* tetragonal hafnia, interstitial Cu: DFT (r2SCAN) (remark: this charge state isn't settled) r_min(Cu–O), charge state q = +3 1.94 Å, r_min(Cu–O), charge state q = +2 1.94 Å, r_min(Cu–O), charge state q = -1 2.03 Å, r_min(Cu–O), charge state q = -2 2.02 Å
* Pb2ZrTiO6 (PZT 50/50) (R3m, rhombohedral), interstitial Cu: DD-RSH-CAM (remark: this charge state isn't settled) r_min(Cu–O), charge state q = +3 1.86 Å, r_min(Cu–O), charge state q = +2 1.95 Å, r_min(Cu–O), charge state q = +1 2.11 Å, r_min(Cu–O), charge state q = -1 1.94 Å